CH3OH* → CH3O* + H* on Mo(110) precovered with 12.5 CO/nm², in-plane cell area 1.12 nm² / rev-vdW-DF2 (remark: this method missed its lab check on clean surfaces' barriers) / forward activation barrier from the adsorbed reactant 0.55 eV / activation barrier for the back reaction starting from separately adsorbed products 1.55 eV / difference in gas-referenced transition-state energy between the covered and clean surfaces (covered − clean) 0.65 eV